Computed values

We ran r²SCAN + SOC on Zr2TiAl3 (space group P63/mmc) and found that its orbital moments (spins along c, Ti) is -0.018 μB and its orbital moments (spins along a, Ti) is -0.020 μB.
When IrPd2Pt6 (space group C2/m) is calculated with r²SCAN + SOC, the orbital moments (spins along [101], Ir) is 0.078 μB, the orbital moments (spins along [101], Pd) is -0.002 μB and the orbital moments (spins along b, Ir) is 0.068 μB.
When YCoNiSi2 (space group I-4m2, #119) is calculated with r²SCAN + SOC, the orbital moments (spins along c, Y) is 0.004 μB, the orbital moments (spins along a, Y) is 0.005 μB and the orbital moments (spins along a, Co) is 0.039 μB.
We ran r²SCAN + SOC on CuNiSe4 (space group P21/c, #14) and found that its orbital moments (spins along [−0.98 0 1], Ni) is 0.067 μB.